Computed values

crystal; space group; functional; result
trigonal Mg2Hg3Zn3S8; P3m1; r2SCAN; energy of formation -0.84 eV per atom
hexagonal Ti2Al; P63/mmc; LDA; energy of formation -0.33 eV per atom
monoclinic NbSeS; Pm; HSE06+D3(BJ); volume 19.4 Å³ per atom
KNaMg2P2; P4mm; N12-SX; calculated smallest direct gap 2.247 eV